First-principles data

Cl-exchanged α-quartz SiO2(0001) (9.7 geminal silanols per nm², 6.3 OH→Cl exchanges per nm²), one impact of a neutral 50 eV Ar atom, θ = 0° from the surface normal, impact parameter b = 1.52 Å (Cl, height 0.7 Å) and 1.33 Å (O, depth 2.2 Å), T_slab = 0 K, depth = 0 at the topmost host atom, negative above
functional: r2SCAN molecular dynamics
remark: the total energy wasn't well conserved; one trajectory, not a mean
kinetic energy of the projectile (at 0.8 fs): 50.01 eV
kinetic energy of the projectile (at 5 fs): 49.95 eV
kinetic energy of the projectile (at 9.2 fs): 49.41 eV
kinetic energy of the projectile (at 13.4 fs): 46.81 eV
kinetic energy of the projectile (at 17.7 fs): 41.12 eV
kinetic energy of the projectile (at 22.2 fs): 37.75 eV